DFT-PBEsol gives Rb3CrO4 [I-42m] (lattice fixed to that of K3CrO4) a largest on-site spin moment of 0.849 μB.
DFT (LDA) gives MnSbS2Br [C2/m] (-1% biaxial strain in the (001) plane) a largest on-site spin moment of 4.642 μB, a strain energy of 1.459 meV per atom and a mean in-plane stress σ_∥ (positive = tensile) of -1.108 GPa.